Calculated properties

Mo2AlC (No. 160), (11-20) surface, 6.0 Å slab by hybrid DFT (HSE06) → work function φ 3.84 eV